Ir self-diffusion along the Σ3 (111)[1-10] symmetric tilt grain boundary in fcc Ir
functional: r²SCAN
remark: this method missed its lab check
migration barrier of the Ir vacancy (along [1-10]): 2.24 eV
migration barrier of the Ir vacancy (along [11-2]): 2.24 eV
migration barrier of the Ir self-interstitial (along [1-10]): 0.19 eV
migration barrier of the Ir self-interstitial (along [11-2]): 0.19 eV

Ir self-diffusion along the coincidence interface of Ir(111) with TiN(001), domain-matched at 16:11 surface unit cells, 4.3° twist, TiN carrying strains of 3.6% and 0.3%
functional: r²SCAN
remark: this method missed its lab check; an idealized interface
migration barrier of the Ir vacancy (along [-101]): 1.69 eV
migration barrier of the Ir vacancy (along [1-21]): 1.69 eV
migration barrier of the Ir self-interstitial (along [-101]): 1.38 eV
migration barrier of the Ir self-interstitial (along [1-21]): 1.38 eV